Calculated properties

formula; space group; case; method; remark; result
K2Cd2F4BrCl; I4mm; -; r2SCAN; -; low-frequency dielectric constant 5.3
Sn5Ge3Si2; R3m, #160; -; PBEsol; -; DOS within ~0.2 eV of EF 0.167 states/eV per atom
B19 VPt; Pmma; +4.5% uniaxial strain along [001], other dimensions held; PBEsol; -; lowest zone-center optical phonon frequency (negative if imaginary) 88.15 cm^-1
Ba2BN2I; R-3m, #166; -; r2SCAN; doubtful; directional harmonic mean hole mass ⟨1/mh*⟩⁻¹ 2.320 m_e
Co4NiTi; F-43m, #216; using the TiIrCo4 cell parameters; rev-vdW-DF2; doubtful; "DOS within ~0.2 eV of EF 1.577 states/eV per atom; spin polarization ratio near the Fermi energy -75.25 %; largest single-site spin moment (m_max) 1.413 μB"
SiP; R-3m; +1% biaxial strain in the (0001) plane; PBEsol on HSE06 bands + spin-orbit coupling; doubtful; "300 K electron mobility, perpendicular to the plane of strain 83.26 cm² V⁻¹ s⁻¹; direction-averaged hole drift mobility at room temperature 427.6 cm² V⁻¹ s⁻¹; hole mobility at room temperature averaged over directions in the strained plane 207.2 cm² V⁻¹ s⁻¹; μh,⊥ (⊥ to strained plane, T = 300 K) 868.6 cm² V⁻¹ s⁻¹"
Nb6Cr; C2/m; -; PBEsol; -; "DOS within ~0.2 eV of EF 1.262 states/eV per atom; VRH shear modulus G 24.24 GPa; E_VRH 69.74 GPa; Poisson's ratio (Voigt–Reuss–Hill average) 0.439; polycrystalline P-wave velocity 5.047 km s⁻¹; polycrystalline shear wave velocity 1.670 km s⁻¹"
CsPbTlCl6; P312; +1% biaxial strain in the (11-20) plane; HISS; -; computed bandgap 3.49 eV